Computed values

ωB97M-V//ωB97X-D3(BJ) predicts that the gas-phase dissociative ionization e⁻ + ZnCl2(NHMe2) → ZnCl(NHMe2) + Cl⁺ + 2 e⁻ (remark: not checked against measurements) has a thermochemical threshold at 0 K of 17.68 eV.
rev-vdW-DF2//r2SCAN+rVV10 gives the reaction SiHCl3(g) → SiHCl2* + Cl* (dissociative adsorption; the two halves go to the two atoms of one dimer) at whichever two nearby dimer atoms give the lowest path (bare Ge and bare Ge) on clean Ge(001)-2×1 (2.56 nm² cell) (remark: not checked against measurements) an E_ads before reaction (negative = bound) of -0.38 eV and a reaction energy relative to the separated reactants of -1.36 eV.
r2SCAN+rVV10 predicts that the reaction O-H* + O-GaMe2* → (O)2GaMe* + CH4 (later ligand exchange; following O-H* + GaMe3 → O-GaMe2* + CH4; the grafted Ga is bonded to one O and one OH of the surface) on amorphous SiO2 with a surface OH concentration of 4.1 per nm² (1.45 nm² simulation cell) (remark: this method missed its lab check on barriers; one patch of a glass that a learned potential made) has an activation energy of 1.25 eV and an activation energy of the reverse reaction starting from the adsorbed products of 1.47 eV.
r2SCAN+rVV10 predicts that a shorted parallel-plate capacitor made of (0001)-oriented WZ Al0.67Sc0.33N and (001)-oriented, aluminum-terminated RhAl electrodes (8 cation layers thick, ordered alloy with zigzag minority-cation chains, CsCl-type RhAl strained to match the film, abrupt interfaces, single domain) (remark: the same calculation in HSE06 missed its lab check; the electrode is strained by up to 5.3%) has an electron barrier Φe at the interface with negative bound polarization charge of 0.42 eV, a φBn at the interface where P points from the film into the electrode of 1.54 eV, a hole barrier height for polarization directed away from the interface of 3.02 eV and a φBp at the interface where P points from the film into the electrode of 1.90 eV.
optB88-vdW//rev-vdW-DF2 gives loss of one F atom from adsorbed SiF3I to the surface, forming SiF2I* and F*, on Si-terminated TiSi2 (C54) (111) (remark: the same calculation in rev-vdW-DF2 missed its lab check; a lower path, on which other bonds change too, may exist; only an estimate, as no saddle converged) an ETS − EIS, with the adsorbed reactant as initial state of 0.79 eV and a transition-state energy relative to the gas-phase reactant of 0.37 eV.
PBEsol on r2SCAN+rVV10 geometries gives anatase TiO2 (101) (bulk I41/amd, free-standing slab, 4 cation layers) (equilibrium in-plane lattice, per-area values based on the as-cut area, adsorbate-free) (remark: not checked against measurements) a surface energy γ (mean of both faces) of 0.57 J m-2 and an absolute vacuum-level difference between the two surfaces of 0.00 eV.
r2SCAN+rVV10 predicts that polar orthorhombic (Pca21) HfO2 with In on 3.12% of the cation sites and Ta on 3.12% of the cation sites (zero external stress, single Hf30InTaO64 SQS cell, concerted ferroelectric switching by O migration across the cation layers via Pbcm) (remark: this method missed its lab check; real films switch at far lower fields) has an intrinsic coercive field from the maximum slope of the switching path, forward of 17.7 MV/cm and an intrinsic coercive field for backward switching, from the steepest slope of the energy path of 17.9 MV/cm.
scalar-relativistic ωB97M-V gives the F + Bi system (two neutral atoms in free space) (lowest state found, E(AB) − E(A) − E(B)) (remark: not checked against measurements) a pair potential V(r) at r = 0.6 Å of 657.9 eV, a pair potential V(r) at r = 0.7 Å of 385.6 eV and a pair potential V(r) at r = 0.8 Å of 236.0 eV.